With r²SCAN with HSE06 band edges, we obtain for Mg_In in InTa(PO4)2(SO4) (space group Cc) (remark: further charges may be stable) a trap level E_t − E_v (1-/0) of 1.93 eV and a trap depth E_c − E_t (1-/0) of 3.12 eV.
Calculations on V_Ti in Ba2ZrTiO6 (space group Fm-3m) with hybrid DFT (HSE06) (remark: further charges may be stable) yield a trap level E_t − E_v (0/1+) of 1.05 eV, a trap depth E_c − E_t (0/1+) of 2.82 eV, a trap level E_t − E_v (4-/0) of 1.29 eV and a trap depth E_c − E_t (4-/0) of 2.58 eV.